Simulation summary

Within r2SCAN on HSE06 geometries, As on N's site next to interstitial F in wurtzite GaN (space group P63mc) (charge 0, spin 1/2, about Cs symmetry, nucleus: Ga with 3 N at 1.93 to 1.94 Å and 1 As at 2.30 Å, 2.3 Å from the atom with the most spin, mean of 2 alike) (remark: this charge is never the stable one) is found to have a ⁶⁹Ga quadrupole coupling constant of 11.4 MHz and a local spin population from Voronoi analysis of 0.006 electrons.